formula, space group, case, theory, remark, surface energy σ [J m⁻²]
cubic Ti6InBi, Pm-3, (201) surface, r²SCAN, -, 1.6
orthorhombic Y3Se2S, Immm, (103) surface, r²SCAN+rVV10, -, 0.7
orthorhombic V5GaC2, Immm, (011) surface, r²SCAN+rVV10, -, 2.9
K3Ta3O6(BO3)2, P-62m, (0001) surface, r²SCAN, -, 0.7
tetragonal TiMo7, P4/mmm, (103) surface, r²SCAN, -, 3.3
triclinic ZnTaO3, P-1, (101) surface, r²SCAN, -, 0.7
orthorhombic V2Mn3Al, Cmmm, (010) surface, r²SCAN, -, 2.0
tetragonal ZnBeGe2N4, I-4, (102) surface, r²SCAN, -, 2.1
cubic Cs2HgAsBr6, Fm-3m, (211) surface, r²SCAN+rVV10, -, 0.2
monoclinic Sc2OI3, C2/m, (401) surface, r²SCAN+rVV10, -, 0.1
rhombohedral In2Zr5N3, R-3m, (01-15) surface, r²SCAN, -, 1.5
tetragonal Zr2Zn, I4/mmm, (116) surface, r²SCAN+rVV10, -, 2.0
tetragonal SrSmAlO4, I4mm, (100) surface, r²SCAN, -, 1.4
cubic Zr3TlN, Pm-3m, (211) surface, r²SCAN, -, 1.6
CaIrSn2, Cmcm, (112) surface, r²SCAN, -, 0.9
trigonal AlGeP, P3m1, (11-21) surface, r²SCAN, may be polar, 1.2
rhombohedral Y6WO12, R-3, (21-31) surface, r²SCAN, -, 1.0
rhombohedral nickel carbide, R-3c, "(11-26) surface, non-spin-polarized", r²SCAN, -, 2.2
double perovskite LiBa2ReO6, Fm-3m, (331) surface, r²SCAN+rVV10, -, 0.9
CrMoF6, R-3, (2-1-16) surface, r²SCAN+U, -, 1.3
MgHgZn2S4, I-42m, (001) surface, r²SCAN, -, 0.7
CrB-type HfAl, -, (010) surface, r²SCAN, -, 1.9
IrGeAs, P21/c, (100) surface, r²SCAN, -, 1.3
tetragonal Sb2OTe2, P4/nmm, (201) surface, r²SCAN+rVV10, perhaps lowered by a distortion, 0.2
monoclinic ZnTi5N6, C2/m, (131) surface, r²SCAN, -, 1.3
tetragonal LaNiCuSn2, P4/nmm, "(102) surface, non-spin-polarized", r²SCAN, perhaps lowered by a distortion, 1.1
hexagonal Lu6PtBi2, P-62m, (11-21) surface, r²SCAN, -, 1.1
tetragonal Ta4W, I4/m, (310) surface, PBEsol, -, 2.8
Ta3AlC, Cmcm, (001) surface, r²SCAN, -, 2.6
orthorhombic Sc3PtSi3, Pnma, (201) surface, r²SCAN, -, 1.6
spinel zinc indate, Fd-3m, (311) surface, r²SCAN, may be polar, 1.3
hexagonal LiAcBi, P-6m2, (10-10) surface, r²SCAN+rVV10, -, 0.8